First-principles data

compound & system & theory & remark & NQCC C_Q for ¹⁷O [MHz] \\
\hline
InGaZnO$_4$ quenched into the amorphous state at 270 K ps⁻¹ & O atom (bonded to 1 Ga and 2 Zn; 3.03 Å from the defect) at an O vacancy (charge 0; the missing O was bonded to 1 In, 1 Ga and 2 Zn; nearest metals Zn at 1.8 Å, Ga at 1.9 Å, In at 2.0 Å, Zn at 2.5 Å and Zn at 3.7 Å) & HSE06 on r2SCAN geometries & such values missed their lab check; a learned potential made the glass & -5.59 \\